Computed values

PBEsol gives antifluorite Mg₂C a formation energy of 0.24 eV/atom.
PBEsol gives CoNi3B4 (Cm) a formation energy of -0.34 eV/atom.
r²SCAN predicts that Au2 Ca4 Ge1 (R-3m, #166) has a formation energy of -0.72 eV/atom.
PBEsol gives Cl4 Cs2 Mg1 (I4/mmm, #139) a formation energy of -2.04 eV/atom.
HSE06+D3(BJ) gives Zr2SeTe3 (P-3m1) (remark: doubtful: it includes the strain energy of another functional's geometry) a formation energy of -1.14 eV/atom.
PBEsol predicts that Ge1 Se2 Sn1 Te2 (P1, #1) has a formation energy of -0.12 eV/atom.
PBEsol predicts that Al2 Ce1 In6 Pd2 (C2/m, #12) has a formation energy of -0.35 eV/atom.
SevenNet-l3i5 (machine-learned potential) gives B2 Ga1 P3 (Imm2, #44) a formation energy of -0.34 eV/atom.
HSE06 gives Al7 As6 Ga1 Sb2 (Pmm2, #25) a formation energy of -0.50 eV/atom.
vdW-DF2 predicts that Al1 Ni2 (Pnma, #62) (remark: doubtful: it includes the strain energy of another functional's geometry) has a formation energy of -0.48 eV/atom.
r²SCAN+rVV10 predicts that a sheet of ZrSnSe4 (C2/m) (1 layer) (remark: doubtful: it includes the strain energy of another functional's geometry) has a formation energy of -0.88 eV/atom.
PET-OMAD-S+D3(BJ) (machine-learned potential) predicts that ordered In₀.₂Al₀.₈P (Cm, #8) has a formation energy of -0.44 eV/atom.
LDA gives Ag2 S1 Se2 Sn1 (Cmc2₁, #36) (remark: doubtful: it includes the strain energy of another functional's geometry) a formation energy of -0.15 eV/atom.
PET-MAD-S 1.6 (machine-learned potential) predicts that P1 Pt1 Y1 (P-6m2, #187) has a formation energy of -1.52 eV/atom.
rev-vdW-DF2 gives ordered SnS₀.₅Se₀.₅ (Pmc2₁, #26) a formation energy of -0.53 eV/atom.
r²SCAN+SOC gives C1 Hf1 N1 Zr1 (I-4m2, #119) (remark: doubtful: it includes the strain energy of another functional's geometry) a formation energy of -1.57 eV/atom.